Calculated properties

We ran r²SCAN on As4Ca2Pd3Pt (P-4m2, #115) and found that its ρλ product along the least favorable axis is 32.8 ×10⁻¹⁶ Ω m².
When Al2NbPt9 (P4/mmm, #123) is calculated with r²SCAN, the ρλ product along the least favorable axis is 24.2 ×10⁻¹⁶ Ω m².